DFT results

According to mBEEF, trigonal MnSeS (P-3m1) (4 + 4 superlattice) has a density of states within about 0.4 eV of the Fermi level of 0.219 states/eV per atom, a spin polarisation near the Fermi level of 67.64 % and a largest spin moment on one atom of 3.366 μB. According to DFT-HSE06, tetragonal CaCdSi2O6 (P4/mmm) (2 + 2 superlattice) has an energy of formation of -2.4 eV per atom. At the DFT-r2SCAN level, CdTi2Si (R-3m) shows a calculated band gap of 0.0 eV. According to MACE-MPA-0 (machine-learned potential), orthorhombic CrFePt2 (Pmm2) (remark: not the ground state) has a shear modulus (Hill average) of 74.14 GPa, a Young's modulus (Hill average) of 195.7 GPa, a highest zone-centre vibration of the computed cell of 214.3 cm⁻¹, a Poisson's ratio (Hill average) of 0.320, a longitudinal speed of sound in a polycrystal of 4.373 km/s and a transverse speed of sound in a polycrystal of 2.252 km/s. At the DFT (LDA) level, a sheet of InSb2Te4 (two layers, turned 180°, Te over a deeper Te) (remark: doubtful) shows a density of states within about 0.2 eV of the Fermi level of 0.504 states/eV per atom. According to DFT-PBEsol, AmI3 (P63/m) has a net moment of 1.5 μB per atom. According to PET-MAD-S 1.6 (machine-learned potential), tetragonal Li2Cd2Ag (P4/m) (1 + 1 superlattice) has an energy of formation of -0.2 eV per atom. According to PET-MAD-S 1.6 (machine-learned potential), NaPoSe2 (I41/amd) has a volume of 27 Å³ per atom. According to DFT-PBEsol, monoclinic In2Te (C2/m) has a volume of 29 Å³ per atom. At the PBEsol+DMFT level, D03 Fe3Ga (Fm-3m) shows a largest lasting moment of a d shell in the paramagnet of 2.268 μB and a largest instantaneous moment of a d shell of 2.571 μB. According to N12, orthorhombic Cu2GeTeSe2 (Cmc21) has a volume of 23 Å³ per atom. Experiment gives ScAu (CsCl type, Pm-3m) a band gap of 0 eV (a metal, no gap). At the DFT-HSE06 level, orthorhombic ScAu (Pmma) shows a calculated band gap of 0.0 eV. At the vdW-DF-cx level, hexagonal FrZnAs (P-6m2) shows a volume of 31 Å³ per atom. At the PET-OMAD-S (machine-learned potential) level, orthorhombic HfScRu (Pmmm) (1 + 1 superlattice) shows an energy of formation of -0.4 eV per atom. According to DFT-PBEsol, rhombohedral PdAu (R-3m) (4 + 4 superlattice) has a volume of 16 Å³ per atom. According to EAM (force field), monoclinic Fe3CoPd2 (P2/m) has a volume of 13 Å³ per atom. At the LAK level, tetragonal ZrNb2N (P4/nmm) shows a volume of 16 Å³ per atom. At the rev-vdW-DF2 level, monoclinic ordered PbSnTe0.5S0.5Se (Cm) (1 + 1 superlattice) shows a volume of 29 Å³ per atom. According to DFT-r2SCAN, tetragonal TaSbRh6 (P4/mmm) (2 + 2 superlattice) has a density of states within about 0.4 eV of the Fermi level of 0.610 states/eV per atom. At the DFT-r2SCAN level, rhombohedral AgAuC2O6 (R32) (2 + 2 superlattice) shows a calculated band gap of 0.0 eV. At the MACE-MPA-0 (machine-learned potential) level, tetragonal ordered NbCo2Al0.5Ga0.5 (P4/mmm) (1 + 1 superlattice) shows a bulk modulus of 211 GPa. At the r2SCAN+D3(BJ) level, trigonal TaPtSe4 (P-3m1) (2 + 2 superlattice) shows a volume of 22 Å³ per atom. According to DFT-PBEsol, tetragonal ordered HgSn0.5Ge0.5As2 (I-4) has an energy of formation of 0.0 eV per atom. At the HSE06+D3 level, monoclinic GaBiSe (C2/m) shows a volume of 29 Å³ per atom.